| Formula | Symmetry | Functional | Enthalpy of formation [eV per atom] |
|---|---|---|---|
| Sn2Pb3Se2Te3 | Imm2 | GGA-PBEsol | -0.39 |